compound; space group; functional; remark; bulk/shear modulus ratio; longitudinal speed of sound [km/s]; transverse sound velocity [km/s]; mean sound velocity v_m [km/s]; Debye temperature [K]; lower limit of lattice thermal conductivity [W m-1 K-1]
CoRh8; I4/mmm; r²SCAN; metallic, and in good metals electrons carry most of the heat; 1.82; 6.18; 3.48; 3.87; 484; 1.3